DFT results

| formula | space group | system | theory | remark | result |
|---|---|---|---|---|---|
| ruthenium | P6₃/mmc, No. 194 | molybdenum impurity atom on the (0001) facet, Mo terrace adatom in the hcp position, close-packed type A step with a fourfold microfacet, unreconstructed (011̄9) vicinal slab, step types alternating between A and B, terraces of mean width 10.5 Å, 8.1 Å of step length per Mo atom | RPBE on rescaled PBEsol geometries | - | local magnetic moment on Mo 0.0 μ_B |
| gold | Fm3̄m, No. 225 | molybdenum on the gold sublattice at the γ_us configuration for (111) slip by 1/6[112̄] | r²SCAN | - | local magnetic moment on Mo in the site adjacent to the fault plane 2.56 μ_B; μ(Mo) far from the fault 2.43 μ_B |
| copper | Fm3̄m, No. 225 | molybdenum impurity atom on the (111) facet, Mo adatom attached to the close-packed B-type step (triangular microfacet) of unreconstructed vicinal (332), terrace width 11.7 Å, one Mo per 7.6 Å of step | r2SCAN+rVV10 on rescaled PBEsol geometries | relaxed with another moment than this method's; a lower electronic state may be missing | local magnetic moment on Mo 3.2 μ_B |
| dititanium nitride | P4₂/mnm, No. 136 | Mo hopping between interstitial positions | r²SCAN | - | Mo magnetic moment in the lowest-energy configuration 0.0 μ_B; ground-state relaxation volume 14.1 Å³; shortest Mo-Ti distance in the lowest-energy state 2.16 Å; shortest Mo-N distance in the lowest-energy state 2.30 Å |